Computed values

Compound, Symmetry, Functional, Result
tetragonal TiIrPdAl, No. 119, r²SCAN, Vzz(Ir) -10.9 ×10²¹ V/m²; Ir-site field-gradient asymmetry parameter 0.00
Co2Pt, Pnma, r²SCAN, Vzz(Pt) 4.75 ×10²¹ V/m²; Pt-site field-gradient asymmetry parameter 0.38